NbW2Mo [Immm]; r2SCAN; formation energy -0.08 eV/atom
TiTa3Nb2C3 [P3m1], neutral carbon vacancy defect (site 3 of 3), 36-atom cell, from the pure elements; r2SCAN; formation energy 2.86 eV
Zr2Pd2Au(001) surface [Cmcm], 4.9 Å film; r2SCAN+D3(BJ)-ATM+SOC; density of states within about 0.2 eV of the Fermi level 0.702 states/eV per atom
BaPdAuGe2 [Cmme], potassium on the barium site, 1 in 6; PET-OMat-S (machine-learned potential); substitution energy 1.65 eV
La2NiGeO6 [C2/m], aluminum on the germanium site, 1 in 4; r2SCANh (remark: not the ground state); calculated widest gap near the Fermi level 2.865 eV; calculated gap between filled and empty levels 0.000 eV; net spin moment of the cell 7 μB; largest spin moment on one atom 1.657 μB
Rb2PdCl3I [Amm2]; rVV10 (remark: doubtful: it includes the strain energy of another functional's geometry); formation energy -1.47 eV/atom
Co2Ni3Al2(100) surface [C2/m], 3.7 Å film; AM05; net magnetic moment 0.54 μB/atom
tetragonal TlS [I4/mcm], (101) surface, 5.1 Å film; r2SCAN; ionization energy 5.13 eV
SeS3 [P1]; rev-vdW-DF2; shear modulus (Hill average) 8.57 GPa; Young's modulus (Hill average) 21.48 GPa; energy of mixing from Se and S in the C2/c structure 16.85 meV/atom; Poisson's ratio (Hill average) 0.253
SrB2PtO6 [R-3], germanium on the boron site, 25% Ge; HISS (remark: doubtful); calculated widest gap near the Fermi level 2.449 eV
HgZn2SSe2(100) surface [I-4m2], 8.0 Å film; TASK; calculated band gap 1.96 eV
TaSeTe [P3m1], sheet, 2 layers; r2SCAN+SOC; density of states within about 0.2 eV of the Fermi level 0.643 states/eV per atom
Rh2InP [Pmmn]; PET-OMAD-S (machine-learned potential); bulk modulus 153 GPa
Hf3SSe3Te2 [P3m1], chlorine on the sulfur site, 1 in 4; r2SCAN+D3(BJ); substitution energy 0.31 eV
RuAlO4 [P21/c]; r2SCAN; lattice constant a 5.354 Å; lattice constant b 4.497 Å; lattice constant c 5.382 Å
Li2BiSbTe4 [P2/m], neutral antimony antisite on the bismuth site, 32-atom cell, from the pure elements; PBEsol; formation energy 0.30 eV
ordered Zr0.5Ti2.5O4 [Cmmm]; PBEsol; reflectance at 589 nm 79.15 %; refractive index at 589 nm 0.654; extinction coefficient at 589 nm 3.133; refractive index at 193 nm 2.593; extinction coefficient at 193 nm 0.874
CrPd5Au6(001) surface [Immm], 11.9 Å film; PBEsol+DMFT (remark: not the ground state); largest lasting moment of a d shell in the paramagnet 4.459 μB; largest instantaneous moment of a d shell 4.525 μB
VMo8 [I4/mmm]; HSE06 (remark: doubtful: it includes the strain energy of another functional's geometry); formation energy -0.05 eV/atom
ordered Hf0.75Ti0.25MoN [I4mm]; r2SCAN; formation energy -1.24 eV/atom
BaSrSbI(11-20) surface [R3m], 9.8 Å film; MS1; electron affinity 2.06 eV
PbSn4Te5 [C2/m], antimony on the tin site (site 2 of 2), 1 in 12; PBEsol; substitution energy 0.87 eV
Ni8N [Fm-3m], (111) surface, 4.1 Å film; r2SCAN+rVV10; surface energy 2.45 J/m2
ordered Sn0.5Ge0.5Se0.125S0.125Te0.75 [Pm]; PBEsol (remark: doubtful: the gap is so narrow that the bands may be inverted); mean electron effective mass 0.15 m_e